Calculated properties

optB86b-vdW predicts that a bilayer of GaSe-type Ga2SeTe (Te-Ga-Ga-Se from the bottom) on SnSe2 in AbC AccA stacking (anion positions in capital letters, lowest plane first, strained to remove the lattice mismatch) (remark: not checked against measurements; rough, as the gap is nearly or fully closed; sensitive to the choice of valence shells) has a van der Waals gap (distance between facing atomic planes) of 3.167 Å. LDA gives a bilayer of H-MoSTe (S-Mo-Te from the bottom) in AbA BcB stacking (site order: bottom to top, uppercase = anion) (remark: not checked against measurements; rough, as the gap is nearly or fully closed) a van der Waals gap (distance between facing atomic planes) of 3.013 Å, an electrostatic potential jump from the vacuum below to the vacuum above of 2433.3 mV, a rigid-layer shear mode frequency of 23.6 cm^-1 and a LB mode frequency (rigid-layer approximation) of 32.5 cm^-1.